According to PBE+D3(BJ), AlB5As6 (Amm2, #38) has a formation energy from the elements of 0.51 eV per atom.
According to DFT (r2SCAN), BaPbTi2O6 (P4/mmm, #123) has a formation energy from the elements of -3.01 eV per atom.
According to PET-OMat-S (machine-learned potential), Fe6CoPt (P4/mmm, #123) has a formation energy from the elements of -0.06 eV per atom.
According to DFT (LDA), InAlN2 (Pmc21, #26) has a formation energy from the elements of -1.10 eV per atom.
At the DFT (PBE) level, Y2C2N4O (C2/c, #15) shows a formation energy from the elements of -1.31 eV per atom.
At the DFT (r2SCAN) level, NaH2P3O9 (P-1) shows a formation energy from the elements of -2.06 eV per atom.
According to DFT (LDA), VPtTe4 (P2/m, #10) (remark: doubtful: it includes the strain energy of another functional's geometry) has a formation energy from the elements of -0.27 eV per atom.
At the r²SCAN+D3(BJ) level, CuAu-ordered Ga2PAs shows a formation energy from the elements of -0.48 eV per atom.
According to LAK, Pd5BiSn (R3m) (remark: doubtful: it includes the strain energy of another functional's geometry) has a formation energy from the elements of -0.18 eV per atom.
At the PW91 level, Pt2GeSi (Pmn21) shows a formation energy from the elements of -0.51 eV per atom.
At the DFT (PBE) level, Hf2Fe2In (P4/mbm, #127) shows a formation energy from the elements of -0.18 eV per atom.
According to DFT (PBE), GaAlPSb (Pmm2, #25) has a formation energy from the elements of -0.27 eV per atom.
According to DFT (PBE), Mn2AlO4 (Imma, #74) has a formation energy from the elements of -1.98 eV per atom.
According to SevenNet-0 (machine-learned potential), La2MoFePb2 (P-4m2, #115) has a formation energy from the elements of -0.02 eV per atom.
At the MACE-MPA-0 (machine-learned potential) level, CoRu3 (R-3m) shows a formation energy from the elements of 0.18 eV per atom.
At the revPBE level, Ta2MoCo9 (R3m, #160) (remark: doubtful: it includes the strain energy of another functional's geometry) shows a formation energy from the elements of -0.12 eV per atom.